Calculated properties

Crystal & Symmetry & Theory & Density of electronic states g(E) within roughly 0.2 eV on either side of the Fermi level [states/eV per atom] & Spin polarization near the Fermi level [%] & Largest atomic spin magnetic moment [μB] \\
\hline
MnFe$_{5}$PtNi & Amm2, orthorhombic & DFT (PBEsol) & 0.970 & -34.37 & 3.121 \\